* HfWN₂ (P6̄m2): hybrid DFT (HSE06) electronic density of states near the Fermi level (within about 0.2 eV) 0.325 states/eV per atom, average vF 6.952 10⁵ m/s
* Ni₂Ag₃ (R3̄m): MACE-MPA-0 (machine-learned potential) bulk elastic modulus 110 GPa